{"formula": "BaCu2O3", "sg": "Pmma, orthorhombic", "xc": "r2SCAN+rVV10", "maximum on-site magnetic moment [Bohr magnetons]": 0.55, "magnetization [T]": 0.00}
{"formula": "GaCr2WO8", "sg": "Imm2, orthorhombic", "xc": "r2SCAN+U", "remark": "the magnetic order is undecided", "maximum on-site magnetic moment [Bohr magnetons]": 2.28, "magnetization [T]": 0.48, "energy of the lowest non-ferromagnetic order relative to the ferromagnetic state [meV per magnetic atom]": 0.0}
{"formula": "CaReO3", "sg": "P21/m, monoclinic", "xc": "DFT (r2SCAN)", "maximum on-site magnetic moment [Bohr magnetons]": 0.92, "magnetization [T]": 0.00, "energy of the lowest non-ferromagnetic order relative to the ferromagnetic state [meV per magnetic atom]": -226}
{"formula": "Ni4MnO8", "sg": "P1, triclinic", "xc": "r2SCAN+U", "maximum on-site magnetic moment [Bohr magnetons]": 2.59, "magnetization [T]": 0.26, "energy of the lowest non-ferromagnetic order relative to the ferromagnetic state [meV per magnetic atom]": -11}
{"formula": "RbCrICl2", "sg": "Pc, monoclinic", "xc": "r2SCAN+U", "maximum on-site magnetic moment [Bohr magnetons]": 3.59, "magnetization [T]": 0.30, "energy of the lowest non-ferromagnetic order relative to the ferromagnetic state [meV per magnetic atom]": 2}
{"formula": "NiMn2O4", "sg": "Imma, orthorhombic", "experiment": "NiMn2O4 (Fd-3m): saturation moment per atom = 0.0943 μB (cation distribution parameter y = 0.80)", "xc": "r2SCAN+U", "maximum on-site magnetic moment [Bohr magnetons]": 4.20, "magnetization [T]": 0.92, "energy of the lowest non-ferromagnetic order relative to the ferromagnetic state [meV per magnetic atom]": -66}
{"formula": "Gd2Pd2In", "sg": "P4/mbm, tetragonal", "xc": "DFT (r2SCAN)", "maximum on-site magnetic moment [Bohr magnetons]": 7.07, "magnetization [T]": 0.00, "absolute spin polarisation at the Fermi level [%]": 0.0, "energy of the lowest non-ferromagnetic order relative to the ferromagnetic state [meV per magnetic atom]": -10}
{"formula": "Li2TiVO4", "sg": "P-1, triclinic", "xc": "DFT (r2SCAN)", "maximum on-site magnetic moment [Bohr magnetons]": 1.78, "magnetization [T]": 0.00, "energy of the lowest non-ferromagnetic order relative to the ferromagnetic state [meV per magnetic atom]": -177}
{"formula": "SrNi4O5", "sg": "R-3m, rhombohedral", "xc": "DFT (r2SCAN)", "maximum on-site magnetic moment [Bohr magnetons]": 1.61, "magnetization [T]": 0.00, "energy of the lowest non-ferromagnetic order relative to the ferromagnetic state [meV per magnetic atom]": -115}
{"formula": "VS2I2", "sg": "P-1", "xc": "r2SCAN+rVV10", "maximum on-site magnetic moment [Bohr magnetons]": 1.06, "magnetization [T]": 0.00, "energy of the lowest non-ferromagnetic order relative to the ferromagnetic state [meV per magnetic atom]": -88}
{"formula": "RbFeSeBr2", "sg": "Pbcm", "xc": "r2SCAN+rVV10", "maximum on-site magnetic moment [Bohr magnetons]": 3.51, "magnetization [T]": 0.00, "energy of the lowest non-ferromagnetic order relative to the ferromagnetic state [meV per magnetic atom]": -345}
{"formula": "MnCr2TiS6", "sg": "R3, rhombohedral", "xc": "DFT (r2SCAN)", "maximum on-site magnetic moment [Bohr magnetons]": 4.13, "magnetization [T]": 0.07, "energy of the lowest non-ferromagnetic order relative to the ferromagnetic state [meV per magnetic atom]": -28.7}
{"formula": "KPdO3", "sg": "R-3, rhombohedral", "xc": "DFT (r2SCAN)", "remark": "the magnetic order is undecided", "maximum on-site magnetic moment [Bohr magnetons]": 0.30, "magnetization [T]": 0.16, "absolute spin polarisation at the Fermi level [%]": 100, "energy of the lowest non-ferromagnetic order relative to the ferromagnetic state [meV per magnetic atom]": 1}
{"formula": "HfMn4P2", "sg": "P42/mnm, tetragonal", "xc": "DFT (r2SCAN)", "maximum on-site magnetic moment [Bohr magnetons]": 2.28, "magnetization [T]": 0.00, "absolute spin polarisation at the Fermi level [%]": 0.0, "energy of the lowest non-ferromagnetic order relative to the ferromagnetic state [meV per magnetic atom]": -97}
{"formula": "Ag5Fe3Al2S10", "sg": "Pm, monoclinic", "xc": "DFT (r2SCAN)", "maximum on-site magnetic moment [Bohr magnetons]": 3.48, "energy of the lowest non-ferromagnetic order relative to the ferromagnetic state [meV per magnetic atom]": -332.2}
{"formula": "Cu3Mn5O12", "sg": "Im-3, cubic", "xc": "r2SCAN+U", "maximum on-site magnetic moment [Bohr magnetons]": 4.56, "magnetization [T]": 0.88}
{"formula": "LiMn3O3F", "sg": "Amm2, orthorhombic", "xc": "r2SCAN+U", "maximum on-site magnetic moment [Bohr magnetons]": 3.97, "magnetization [T]": 0.00, "energy of the lowest non-ferromagnetic order relative to the ferromagnetic state [meV per magnetic atom]": -158.7}
{"formula": "LiMnSb", "sg": "P4/nmm, tetragonal", "xc": "r2SCAN+rVV10", "maximum on-site magnetic moment [Bohr magnetons]": 4.00, "magnetization [T]": 0.00, "energy of the lowest non-ferromagnetic order relative to the ferromagnetic state [meV per magnetic atom]": -318}
{"formula": "Cr2O3F", "sg": "Amm2, orthorhombic", "xc": "r2SCAN+U", "maximum on-site magnetic moment [Bohr magnetons]": 2.19, "magnetization [T]": 0.97, "absolute spin polarisation at the Fermi level [%]": 100, "energy of the lowest non-ferromagnetic order relative to the ferromagnetic state [meV per magnetic atom]": 10}
{"formula": "Zr3Mn2Si3", "sg": "Cmcm, orthorhombic", "xc": "DFT (r2SCAN)", "maximum on-site magnetic moment [Bohr magnetons]": 3.00, "magnetization [T]": 0.00, "absolute spin polarisation at the Fermi level [%]": 0.0, "energy of the lowest non-ferromagnetic order relative to the ferromagnetic state [meV per magnetic atom]": -33}
{"formula": "Eu2Bi2S5", "sg": "P-3m1", "xc": "r2SCAN+rVV10", "remark": "the magnetic order is undecided", "maximum on-site magnetic moment [Bohr magnetons]": 6.76, "magnetization [T]": 0.70, "absolute spin polarisation at the Fermi level [%]": 76, "energy of the lowest non-ferromagnetic order relative to the ferromagnetic state [meV per magnetic atom]": 0.0}
{"formula": "GdNiP", "sg": "P63/mmc", "xc": "DFT (r2SCAN)", "maximum on-site magnetic moment [Bohr magnetons]": 7.12, "magnetization [T]": 1.64, "absolute spin polarisation at the Fermi level [%]": 39, "energy of the lowest non-ferromagnetic order relative to the ferromagnetic state [meV per magnetic atom]": 21}
{"formula": "Na3Fe2O3N", "sg": "P21, monoclinic", "xc": "DFT (r2SCAN)", "maximum on-site magnetic moment [Bohr magnetons]": 3.37, "magnetization [T]": 0.00, "energy of the lowest non-ferromagnetic order relative to the ferromagnetic state [meV per magnetic atom]": -530}
{"formula": "BeMnF3", "sg": "Pm-3m, cubic", "xc": "r2SCAN+U", "maximum on-site magnetic moment [Bohr magnetons]": 4.91, "magnetization [T]": 0.00, "energy of the lowest non-ferromagnetic order relative to the ferromagnetic state [meV per magnetic atom]": -160}